Simulation summary

Formula & Symmetry & Case & Functional & Result \\
\hline
Ti4Zr2C5 & C2/m & Na substituting for Zr, 1 in 6 & optB88-vdW & density of states within about 0.4 eV of the Fermi level 0.387 states/eV per atom \\
Pt3Ni7 & #25 & (110) slab, thickness t = 6.3 Å & HSE06 & calculated band gap 0.00 eV \\